Compound  System  Functional  Remark  Activation barrier relative to the adsorbed reactant [eV]
the reaction Si2H6* → 2 SiH3* on Mo(110) precovered with 4.5 N(CH3)2 per nm²  1.12 nm² cell  rev-vdW-DF2  this method missed its lab check on clean surfaces' barriers; it may split as it lands; only an estimate, as no saddle converged  0.84
reaction Ru(CH3NC(CH3)NCH2)(Me-amd)(CO)2* → Ru(Me-amd)(CO)2* + CH3NC(CH3)NCH2* on Ru(10-15)  Me-amd: N,N'-dimethylacetamidinate  r2SCAN+rVV10//rev-vdW-DF2  the same calculation in rev-vdW-DF2 missed its lab check; further bonds break past the saddle  0.39